Simulation summary

| Compound | Case | Functional | Remark | Result |
|---|---|---|---|---|
| otherwise H-passivated Si(111) surface | reaction SiCl4(g) → SiCl3* + Cl* (dissociative adsorption) at two neighbouring top atoms (bare Si and bare Si), surface cell area 1.15 nm² | transition-state theory on rev-vdW-DF2//r2SCAN+rVV10 | r2SCAN+rVV10 missed its lab check on barriers | log10 of the reaction rate per free site in s⁻¹ from the gas at 1 Torr and 400 °C 2.2; log10 of the reaction rate per free site in s⁻¹ from the gas at 1 Torr and 600 °C 2.2; log10 of the reaction rate per free site in s⁻¹ from the gas at 1 Torr and 800 °C 2.2; log10 of the reaction rate per free site in s⁻¹ from the gas at 1 Torr and 1000 °C 2.3; log10 k (s⁻¹) for barrier crossing from the adsorbed state, 400 °C 10.4; log10 k (s⁻¹) for barrier crossing from the adsorbed state, 600 °C 10.9 |
| amorphous SiO2 with 4.1 OH per nm² | etch step (*O)3SiCl + Cl2(g) → (*O)2SiCl2 + *OCl (Cl2 breaking the Si-O back bond), at the Si that starts bonded to O at 1.61, O at 1.63, O at 1.64 and Cl at 2.01 Å, whose 1.64 Å bond breaks, 1.45 nm² cell | transition-state theory on HSE06-D3(BJ)//r2SCAN+rVV10 | r2SCAN+rVV10 missed its lab check on barriers; a lower path may exist; one patch of a glass that a learned potential made; one site of one small amorphous model; the surface is metastable, as it has a lower form | log10 of the reaction rate per free site in s⁻¹ from the gas phase at 1 Torr and 25 °C -43.8; log10 of the reaction rate per free site in s⁻¹ from the gas phase at 1 Torr and 250 °C -23.9; log10 of the reaction rate per free site in s⁻¹ from the gas phase at 1 Torr and 600 °C -13.2; log₁₀ of the surface reaction rate constant k (s⁻¹) from the adsorbed state at 25 °C -41.9; log₁₀ of the surface reaction rate constant k (s⁻¹) from the adsorbed state at 250 °C -18.8; log₁₀ of the surface reaction rate constant k (s⁻¹) from the adsorbed state at 600 °C -6.5 |